{"compound": "NbMoC2", "space_group": "Pmm2", "system": "neutral C vacancy (next to 4 Mo and 2 Nb), 32-atom cell", "method": "PBEsol", "D(E) averaged from about 0.4 eV below to about 0.4 eV above E_F [states/eV per atom]": 0.533}
{"compound": "In4GaSb2P3", "space_group": "Cm", "method": "PBEsol", "average distance between P and its 4 nearest neighbours [angstrom]": 2.535, "average distance between Sb and its 4 nearest neighbours [angstrom]": 2.757}
{"compound": "AlN", "space_group": "F-43m", "system": "(110)-oriented surface, 15.5 Å thick layer", "method": "PBEsol", "electron affinity χ [eV]": 2.99, "observed": "AlN (wurtzite, P63mc): electron affinity 1.9 eV (298 K)"}
{"compound": "Ru2Ir", "space_group": "P-3m1", "system": "(0001)-oriented surface, 13.2 Å thick layer", "method": "optB88-vdW", "remark": "doubtful: it includes the strain energy of another functional's geometry", "surface energy σ [J/m^2]": 3.04}
{"compound": "hexagonal Na3Sb", "space_group": "P63/mmc", "system": "(0001) surface, 14.3 Å film", "method": "PBE+D3(BJ)", "theoretical band gap E_g [eV]": 0.58, "observed": "bulk Na3Sb (α, P63/mmc): band gap 1.1 eV"}
{"compound": "InGa3Al2N6", "space_group": "Cm", "system": "neutral antisite Al on the Ga sublattice (site 1 of 3), 24-atom supercell, elemental reference states", "method": "PBE", "E_form [eV]": -1.74}
{"compound": "Zr3CN2", "space_group": "P-3m1", "system": "(10-10) surface, 11.3 Å film", "method": "optB88-vdW", "D(E) averaged from about 0.2 eV below to about 0.2 eV above E_F [states/eV per atom]": 0.337}
{"compound": "CaHF", "space_group": "F-43m", "system": "(110)-oriented surface, 7.7 Å thick layer", "method": "HSE06@PBE", "theoretical band gap E_g [eV]": 4.99}
{"compound": "TaNb3N4", "space_group": "Cm", "system": "P substituting for N (next to 6 Nb), 1 in 12", "method": "r2SCAN", "cell parameter a [angstrom]": 7.795, "cell parameter along the b axis [angstrom]": 2.988, "unit-cell parameter c [angstrom]": 7.809, "doped-site bond distance d_avg, averaged over the 6 nearest neighbours [angstrom]": 2.363, "relative change in volume per atom [%]": 4.043}
{"compound": "tetragonal PbTiO3", "space_group": "P4mm", "system": "neutral Pb vacancy, under +2% of biaxial strain in the (001) plane, 40-atom cell", "method": "PBEsol", "mean outward displacement of first-shell atoms from the defect site [angstrom]": 0.088, "maximum change in position of a host atom [angstrom]": 0.157}
{"compound": "CsCl", "system": "(110) surface slab, thickness of about 14 Å, with substitution of the outermost Cl by I", "method": "PBEsol", "electron affinity χ [eV]": 1.73}
{"compound": "K4NaCl5", "space_group": "C2/m", "system": "(100)-oriented surface, 6.4 Å thick layer", "method": "HSE06", "theoretical band gap E_g [eV]": 4.14}
{"compound": "Ca3Cu8", "space_group": "Im-3m", "system": "Cd on the Cu site (6-fold site), dopant: Cd, 3.12%", "method": "r2SCAN", "cell parameter a [angstrom]": 9.098, "doped-site bond distance d_avg, averaged over the 6 nearest neighbours [angstrom]": 2.603, "relative change in volume per atom [%]": 2.058}
{"compound": "In3P2Sb", "space_group": "Imm2", "system": "(010)-oriented surface, 12.9 Å thick layer", "method": "r2SCAN+D3(BJ)", "electron affinity χ [eV]": 3.97}
{"compound": "Hf2MoWFe8", "space_group": "P3m1", "method": "PBEsol", "remark": "doubtful", "cell parameter a [angstrom]": 4.705, "unit-cell parameter c [angstrom]": 7.788, "crystal density [g/cc]": 12.05, "avg. NN distance r_NN [angstrom]": 2.459, "average distance between Hf and its 16 nearest neighbours [angstrom]": 2.799}
{"compound": "SrHfO3", "space_group": "Pnma", "system": "(100) surface, 8.7 Å film", "method": "PBEsol", "valence band maximum below the vacuum level [eV]": 5.88}
{"compound": "Ti3W3Al2C4", "space_group": "P-3m1", "system": "Fe on the Al site, dopant: Fe, 16.7%", "method": "PBEsol", "D(E) averaged from about 0.4 eV below to about 0.4 eV above E_F [states/eV per atom]": 0.398, "degree of spin polarisation around E_F [%]": -6.83, "total magnetic moment per cell [μ_B]": 3.103, "maximum site-projected spin moment [μ_B]": 2.761}
{"compound": "MoSe2", "system": "vanadium on the Mo site in a sheet, dopant: V, 25%", "method": "LDA (VWN)", "theoretical largest gap near E_F [eV]": 1.095, "theoretical HOMO-LUMO energy gap ΔE_HL [eV]": 0.000}
{"compound": "CdSb", "space_group": "Pbca", "system": "(001)-oriented surface, 13.1 Å thick layer", "method": "PBE+D3(BJ)", "remark": "doubtful: it includes the strain energy of another functional's geometry", "surface energy σ [J/m^2]": 0.45}
{"compound": "Sc2TaNbN4", "space_group": "P-6m2", "method": "PET-MAD-S 1.6 (machine-learned potential)", "V/N [A^3/atom]": 10.8}
{"compound": "Ga3B4As7", "space_group": "Cm", "system": "neutral Ga-on-B antisite (site 3 of 4), 42-atom cell", "method": "HSE06@PBE", "theoretical largest gap near E_F [eV]": 1.022}
{"compound": "CdTiO3", "space_group": "Imma", "system": "neutral Cd vacancy, 40-atom cell, from the pure elements", "method": "PBEsol", "E_form [eV]": 4.45}
{"compound": "W3Mo2", "space_group": "C2/m", "system": "(110)-oriented surface, 4.2 Å thick layer", "method": "PET-OMAD-S (machine-learned potential)", "surface energy σ [J/m^2]": 3.35}
{"compound": "umangite (Cu3Se2)", "system": "(100)-oriented surface, 12.5 Å thick layer", "method": "PBE", "remark": "doubtful: it includes the strain energy of another functional's geometry", "surface energy σ [J/m^2]": 1.09}